Within r²SCAN, InSeO3H (P-1) is found to have a theoretical VBM–CBM gap of 2.9 eV.